{"compound": "clean (100) surface of germanium with p(2×2) ordering of buckled dimers", "system": "P atom (bonded to 3 H, and to Ge of the surface) of intact adsorbed PH3, coverage 0.78 per nm²", "method": "HSE06 ΔSCF on r²SCAN+rVV10 geometries", "remark": "its lab check passed, but had no case like this", "P 2p3/2 BE (vs. E_vac of the adsorbate-free surface, one-point calibration to experiment) [eV]": 136.56}
{"compound": "bare Ru(0001)", "system": "P atom (bonded to 3 Cl, and to Ru of the surface) of intact adsorbed PCl3, coverage 0.99 per nm²", "method": "PBEsol ΔSCF on r²SCAN+rVV10 geometries", "remark": "its lab check passed, but had no case like this; at best metastable, as a reacted form is lower", "binding energy of the P 2p3/2 photoemission line (zero at the Fermi level, calibrated using one measured line) [eV]": 131.31}
{"compound": "hydroxylated wurtzite ZnO(0001), with 5.6 bridging OH per nm²", "system": "P atom (bonded to 3 H, and to Zn of the surface) of intact adsorbed PH3, coverage 0.92 per nm²", "method": "r²SCAN ΔSCF on r²SCAN+rVV10 geometries", "remark": "its lab check passed, but had no case like this; the slab has an unscreened polarization field; the slab's own field lowers the top's lines by roughly 0.2 eV against the substrate's; a bond of the surface opens", "P 2p3/2 BE (vs. E_vac of the adsorbate-free surface, one-point calibration to experiment) [eV]": 135.22}
{"compound": "InP(110) (clean surface)", "system": "surface P atom (bonded to 3 In, and to O of the adsorbate; 0.2 Å below the adsorbate-free surface's top heavy atom) beside reacted H2O2 (split into O (on P) and H2O (on In)), coverage 0.68 per nm²", "method": "HSE06 ΔSCF on r²SCAN+rVV10 geometries", "remark": "its lab check passed, but had no case like this; other products may be lower", "P 2p3/2 BE (vs. E_vac of the adsorbate-free surface, one-point calibration to experiment) [eV]": 134.80, "P 2p3/2 core-level shift with respect to the substrate line [eV]": 1.46}